GGA-PBE gives Hf2ScKO6 (Amm2) a volume of 14 Å³/atom.